[r²SCAN] CsRu(PO4)2 in C2/m: density = 3.79 g/cm3, E_compound − E_competing phases = 9 meV per atom, energy of cohesion = 5.03 eV per atom
[r²SCAN+U] NiMn2OsO6 in P1: largest atom-resolved magnetic moment = 3.95 Bohr magnetons, μ_0M_s = 0.00 T, ferromagnetic stabilization energy relative to the lowest competing magnetic order = -5.9 meV per magnetic atom